Computed values

According to r2SCAN+D3(BJ), Bi3SbSe4Te2 in Cm has a Sb–neighbour distance averaged over the 6 closest atoms of 2.922 Å and a Bi–neighbour distance averaged over the 6 closest atoms of 3.025 Å.